Simulation summary

Rh5Zn (101) (P4/mmm, #123), 13.1 Å thick film | GGA-PBEsol | near-Fermi-level density of states (DOS, window half-width ≈ 0.2 eV): 1.395 states/eV per atom
Ag (metallic silver), (311)-oriented film, approximately 10 Å thick, with Pd on the outermost Ag sites | r²SCAN | near-Fermi-level density of states (DOS, window half-width ≈ 0.2 eV): 0.350 states/eV per atom
Y2Pt2Sn (100) (P4/mbm, #127), 3.8 Å thick film | r2SCAN+SOC (remark: doubtful) | near-Fermi-level density of states (DOS, window half-width ≈ 0.2 eV): 0.536 states/eV per atom
LaYBi (100) (I4/mmm, #139), 8.9 Å thick film | HSEsol+SOC | near-Fermi-level density of states (DOS, window half-width ≈ 0.2 eV): 0.949 states/eV per atom
AgCu (P4/nmm), (100) surface, 5.7 Å film | GGA-PBEsol | near-Fermi-level density of states (DOS, window half-width ≈ 0.2 eV): 0.328 states/eV per atom
W3MoN4 (010) (Pmn21, #31), 11.4 Å thick film | GGA-PBEsol | near-Fermi-level density of states (DOS, window half-width ≈ 0.2 eV): 0.482 states/eV per atom
CrMn2Si (P4/mmm, #123) | MVS | near-Fermi-level density of states (DOS, window half-width ≈ 0.2 eV): 0.679 states/eV per atom | average band velocity magnitude at E_F: 2.579 10⁵ m/s
Hf3In4 (110) (P4/mbm, #127), 14.3 Å thick film | HSE | near-Fermi-level density of states (DOS, window half-width ≈ 0.2 eV): 0.483 states/eV per atom
Ba2AuCu (11-20) (R3m, #160), 11.4 Å thick film | mBEEF | near-Fermi-level density of states (DOS, window half-width ≈ 0.2 eV): 0.649 states/eV per atom
Ti2ZnN (10-10) (P63/mmc, #194), 7.8 Å thick film | GGA-PBEsol | near-Fermi-level density of states (DOS, window half-width ≈ 0.2 eV): 0.849 states/eV per atom
W2Mo8Cr (100) (C2/m, #12), 22.9 Å thick film | DFT-LDA | near-Fermi-level density of states (DOS, window half-width ≈ 0.2 eV): 0.728 states/eV per atom
Sr2BiF2, (101)-oriented film, around 8 Å in thickness, indices relative to the ordered structure's axes | GGA-PBEsol | near-Fermi-level density of states (DOS, window half-width ≈ 0.2 eV): 0.266 states/eV per atom
TiTaC (11-20) (P3m1, #156), 7.6 Å thick film | WC | near-Fermi-level density of states (DOS, window half-width ≈ 0.2 eV): 0.768 states/eV per atom
NiAl2, (100)-oriented film, ~8 Å thick ({100} of the parent tetragonal lattice), outermost Al replaced by Si | optB88-vdW (remark: doubtful) | near-Fermi-level density of states (DOS, window half-width ≈ 0.2 eV): 0.345 states/eV per atom
Pt3Au2, (0001)-oriented film, parent-cubic {111} orientation, thickness of about 12 Å, with replacement of the outermost platinum by palladium | vdW-DF3-opt2 | near-Fermi-level density of states (DOS, window half-width ≈ 0.2 eV): 0.865 states/eV per atom
CrAs2 (chromium diarsenide) (C2/m, #12), (100) face, 11.5 Å thick film | GGA-PBEsol (remark: doubtful) | near-Fermi-level density of states (DOS, window half-width ≈ 0.2 eV): 0.529 states/eV per atom | spin polarization P close to the Fermi level: 6.53 % | largest local spin magnetic moment μ_spin: 1.484 μ_B
rutile iridium(IV) oxide | DFT-LDA | near-Fermi-level density of states (DOS, window half-width ≈ 0.2 eV): 0.479 states/eV per atom
VMo3 (010) (Immm, #71), 6.5 Å thick film | HSE (remark: doubtful) | near-Fermi-level density of states (DOS, window half-width ≈ 0.2 eV): 0.775 states/eV per atom
LaIrGe2 (Cmcm, #63) | HISS | near-Fermi-level density of states (DOS, window half-width ≈ 0.2 eV): 0.387 states/eV per atom
YbAuIn (10-10) (P-62m, #189), 20.2 Å thick film | r²SCAN (remark: doubtful) | near-Fermi-level density of states (DOS, window half-width ≈ 0.2 eV): 1.766 states/eV per atom
Sr2Ca2Mg (I4/mmm), (110) surface, 8.8 Å film | optB88-vdW (remark: doubtful) | near-Fermi-level density of states (DOS, window half-width ≈ 0.2 eV): 1.169 states/eV per atom
MgYAl (10-10) (P63/mmc, #194), 17.4 Å thick film | HSEsol | near-Fermi-level density of states (DOS, window half-width ≈ 0.2 eV): 0.521 states/eV per atom
Ti2IrGe2 (P4/mnc), (100) surface, 6.4 Å film | r²SCAN | near-Fermi-level density of states (DOS, window half-width ≈ 0.2 eV): 0.587 states/eV per atom
Zr2VN3 (Immm), (010) surface, 6.7 Å film | GGA-PBEsol | near-Fermi-level density of states (DOS, window half-width ≈ 0.2 eV): 0.499 states/eV per atom | spin polarization P close to the Fermi level: -3.79 % | largest local spin magnetic moment μ_spin: 0.487 μ_B